Task: estimate the r2SCAN+rVV10 result for the iridium (111) surface with a quarter of its top-layer atoms replaced by tungsten (remark: the program warned about an electronic state; the added element's arrangement is assumed).
Answer: εd (surface-layer Ir, EF = 0) -2.29 eV and εd (surface-layer W, EF = 0) -0.55 eV